At the DFT-PBE level, CdZnSnO4 [Pmma] (+1.6% biaxial strain in the (001) plane, other dimensions held) (remark: doubtful) shows a hole mass (harmonic mean over directions) of 3.443 m_e.
According to DFT-PBEsol, orthorhombic AsCr₄LiO₈ [Imm2] (remark: doubtful) has a hole mass (harmonic mean over directions) of 1.805 m_e.
At the DFT-PBE level, orthorhombic O₂Si [Ima2] (+0.8% isotropic strain within the (001) plane) (remark: doubtful) shows a hole mass (harmonic mean over directions) of 3.913 m_e.
At the PBE+D3(BJ) level, orthorhombic AlB₅N₄P₂ [Amm2] (remark: doubtful) shows a hole mass (harmonic mean over directions) of 0.549 m_e.
At the DFT-PBEsol level, tetragonal strontium hafnium titanium oxide Sr₂HfTiO₆ [I4/m] shows a hole mass (harmonic mean over directions) of 1.913 m_e.
At the AM05 level, tetragonal Pb₅STe₄ [I4/mmm] (-1% isotropic strain within the (001) plane) shows a hole mass (harmonic mean over directions) of 0.121 m_e, an energy relative to the unstrained cell of 2.576 meV/atom and a mean in-plane stress, positive in tension of -1.293 GPa.
According to DFT-PBE, tetragonal O₄SiTi [I-4] (remark: doubtful) has a hole mass (harmonic mean over directions) of 1.624 m_e.
At the DFT-PBE level, orthorhombic magnesium lead zirconium oxide MgPbZr₂O₆ [Pmm2] shows a hole mass (harmonic mean over directions) of 1.624 m_e.
At the DFT-PBE level, tetragonal zirconium titanium oxide Zr₃Ti₂O₁₀ [I4/mmm] (at p = 4.5 GPa) (remark: doubtful) shows a hole mass (harmonic mean over directions) of 0.650 m_e.
At the PBEsol+D3(BJ) level, orthorhombic BiCl₂LiS [Cmcm] (remark: doubtful) shows a hole mass (harmonic mean over directions) of 1.100 m_e.
According to DFT (LDA), trigonal lanthanum yttrium scandium oxide La₂Y₂Sc₂O₉ [P3m1] (remark: doubtful) has a hole mass (harmonic mean over directions) of 4.266 m_e.
According to r2SCAN+SOC, orthorhombic BiO₄Sb [Cmmm] (+0.8% isotropic strain within the (001) plane) has a hole mass (harmonic mean over directions) of 0.705 m_e.
According to DFT-PBEsol, tetragonal BaO₆PbSnTi [P4/nmm] (remark: doubtful) has a hole mass (harmonic mean over directions) of 1.500 m_e.
At the DFT-PBEsol level, rhombohedral AsNa₄PZn [R3m] shows a hole mass (harmonic mean over directions) of 0.712 m_e.
At the DFT-PBEsol level, monoclinic GeO₈Si₃ [C2] shows a hole mass (harmonic mean over directions) of 2.401 m_e.
According to MS2, cubic O₄TeZn [F-43m] (remark: doubtful) has a hole mass (harmonic mean over directions) of 7.587 m_e.
At the DFT-PBEsol level, θ-Al2O3 [C2/m] (+1.6% biaxial strain in the (001) plane, other dimensions held) shows a hole mass (harmonic mean over directions) of 4.575 m_e, an energy relative to the unstrained cell of 6.527 meV/atom and a mean in-plane stress, positive in tension of 6.840 GPa.
According to DFT-r2SCAN, tetragonal magnesium lanthanum yttrium oxide MgLaYO₄ [I4mm] (at p = 6 GPa) (remark: doubtful) has a hole mass (harmonic mean over directions) of 1.725 m_e.
At the GLLB-SC level, zhangpeishanite (BaClF) shows a hole mass (harmonic mean over directions) of 1.937 m_e.
According to MS2, tetragonal sodium lithium indium phosphide Na₂LiInP₂ [P-4m2] has a hole mass (harmonic mean over directions) of 0.305 m_e.
According to PW91, trigonal SSe₂TeZn₄ [P3m1] has a hole mass (harmonic mean over directions) of 0.262 m_e.
According to DFT-r2SCAN, trigonal GeSSe [P3m1] (remark: doubtful: the gap is so narrow that the bands may be inverted) has a hole mass (harmonic mean over directions) of 0.534 m_e.
According to DFT-PBEsol, α-Ga₄GeO₈ ((010) in-plane biaxial strain of +2%, no out-of-plane cell relaxation) has a hole mass (harmonic mean over directions) of 3.073 m_e, an energy relative to the unstrained cell of 9.001 meV/atom and a mean in-plane stress, positive in tension of 6.691 GPa.
According to r2SCAN+rVV10, orthorhombic O₃Pb₂SSr₂ [Fmm2] has a hole mass (harmonic mean over directions) of 0.329 m_e.
At the DFT-PBE level, Li4ZrS3O [Cmc21] (+1.6% uniaxial strain along [100]) shows a hole mass (harmonic mean over directions) of 1.196 m_e, an energy relative to the unstrained cell of 0.621 meV/atom and a uniaxial stress, positive in tension of 0.797 GPa.
At the DFT-PBEsol level, tetragonal lanthanum scandium aluminum oxide La₂ScAlO₆ [I4/m] (in the unit cell of Lu₂ScAlO₆) shows a hole mass (harmonic mean over directions) of 0.942 m_e.
At the DFT-PBE level, trigonal cadmium zinc selenide Cd₃ZnSe₄ [P3m1] (+1.5% [11-20]/[1-100] shear strain) shows a hole mass (harmonic mean over directions) of 0.199 m_e, an energy relative to the unstrained cell of 0.308 meV/atom and a shear stress of 0.229 GPa.
At the DFT-PBEsol level, a sheet of In2Ga2SSe3 (-0.75% biaxial strain in its plane) (remark: doubtful) shows a hole mass (harmonic mean over directions) of 2.937 m_e.
According to DFT-r2SCAN, NaLaZr2O6 [I-42m] has a hole mass (harmonic mean over directions) of 1.252 m_e.
According to PBE+D3(BJ), demicheleite-(I) (BiSI) [Pnma] (remark: doubtful) has a hole mass (harmonic mean over directions) of 0.649 m_e.
At the DFT-PBEsol level, hexagonal rubidium cadmium iodide RbCdI₃ [P6₃mc] (remark: doubtful) shows a hole mass (harmonic mean over directions) of 0.642 m_e.
According to DFT-PBE, orthorhombic scandium zirconium oxide Sc₂ZrO₅ [Cmc2₁] (remark: doubtful) has a hole mass (harmonic mean over directions) of 1.335 m_e.